Calculated properties

With r2SCAN, we obtain for K4SrPu3O12 [Im-3m] a me* of 3.30 m0.
With r2SCAN+rVV10, we obtain for LaPuCl6 [P-6] a me* of 14.00 m0.
Calculations on kusachiite (Bi2CuO4) with r2SCAN yield a me* of 4.90 m0.
With r2SCAN, we obtain for TbY3V4O16 [C222] a me* of 1.20 m0.
With r2SCAN, we obtain for Na3Sc2TiS6 [C2/m] a me* of 1.30 m0.
With r2SCAN, we obtain for ordered Ba0.5Sr0.5Ga2O4 [P-31m] a me* of 0.37 m0.
Calculations on BaCuO2Br [Cmcm] with r2SCAN yield a me* of 2.20 m0.
Calculations on CuScW2O8 [P-1] with r2SCAN yield a me* of 1.90 m0.
Calculations on K2MgMnF6 [P4/mmm] with r2SCAN+U yield a me* of 0.54 m0.
With r2SCAN+rVV10, we obtain for Na5InBr6 [C2/m] a me* of 0.73 m0.
Calculations on CaAl2O(BO3)2 [R32] with r2SCAN yield a me* of 0.55 m0.
Calculations on C14H16N4S2Si [P-1] with r2SCAN+rVV10 yield a me* of 5.60 m0.